Computed values

PBEsol predicts that Si: the Si(001) surface with 4 Ge added, structure 98ad65 has an energy from the start of -2.25 eV.